Calculated properties

## Hf2CoRhAs2 [Pm]
r2SCAN shifted to the HSE06 gap results
theoretical offset of the absorption onset above the band gap: 0.20 eV
direct-transition absorption onset at α = 10 × 10⁴ cm⁻¹: 2.23 eV
optical absorption coefficient for vertical transitions at a wavelength of 589 nm: 8.2 per μm
ideal solar conversion efficiency of a 0.5 micron thick PV cell without phonon-assisted absorption: 26.1 %

## NaIn2WF8 [C2/m]
r2SCAN+U shifted to the HSE06 gap results
theoretical offset of the absorption onset above the band gap: 0.12 eV
direct-transition absorption onset at α = 10 × 10⁴ cm⁻¹: 1.03 eV
optical absorption coefficient for vertical transitions at a wavelength of 589 nm: 0.029 per μm
ideal solar conversion efficiency of a 0.5 micron thick PV cell without phonon-assisted absorption: 20.7 %